## 2H-WS2 (space group P63/mmc) with Mn replacing 4.17% of the W atoms (7.7×10²⁰ cm⁻³), bulk, neutral dopants in a periodic supercell, pristine r2SCAN+rVV10 lattice constants, C2v site symmetry, SOC neglected
r2SCAN on r2SCAN+rVV10 geometries results
remark: not checked against measurements; another form is close in energy, and other methods may prefer it; the valence band edge is ill-defined
calculated mean energy of the majority-spin Mn d level in the gap (above the valence band edge): 0.86 eV
calculated bottom of the majority-spin Mn d level in the gap (above the valence band edge): 0.62 eV
calculated top of the majority-spin Mn d level in the gap (above the valence band edge): 1.04 eV
filling of the majority-spin Mn d level in the gap: 0.0 %
share on Mn of the majority-spin Mn d level in the gap: 47 %